First-principles data

crystal, case, method, remark, initial-state O 1s core-level binding energy shift relative to the O average in the defect-free film [eV], "O 1s binding energy shift in the initial-state approximation, relative to the same atom without the defect [eV]"
glassy InGaZnO₄, "O atom (of a hydroxyl; neighbours Zn at 1.99 Å (which has 4 O), In at 2.18 Å (6 O), Zn at 2.31 Å (5 O); H at 0.978 Å; 0.98 Å from the defect) at interstitial H (charge +1; as a hydroxyl; nearest metals Zn at 2.3 Å, In at 2.5 Å, Zn at 2.6 Å, Ga at 2.6 Å and Zn at 2.8 Å)", r²SCAN, "not checked against measurements; a learned potential made the glass; without the cell's charged background, about 0.2 eV higher per unit of positive charge; with the core hole its sign may differ", 0.62, 0.70